According to PET-OMat-S (machine-learned potential), hexagonal LiCaPb [P-6m2] has a frequency of the lowest Γ-point optical mode (negative values denote imaginary frequencies) of 45.70 cm^-1.
According to MACE-MPA-0 (machine-learned potential), monoclinic Ti2ZrMoGe4 [C2/m] has a frequency of the lowest Γ-point optical mode (negative values denote imaginary frequencies) of 74.13 cm^-1.